Formula  Space group  Theory  Electrons per atom (filled shells, In 5s)  Band centre from the Fermi level (filled shells, In 5s) [eV]  Electrons per atom (filled shells, In 5p)  Electrons per atom (filled shells, Sn 5s)  Band centre from the Fermi level (filled shells, Sn 5s) [eV]  Electrons per atom (filled shells, Sn 5p)
InSnSe  P-3m1  r²SCAN+rVV10  1.1  -6.47  1.6  1.3  -8.01  2.7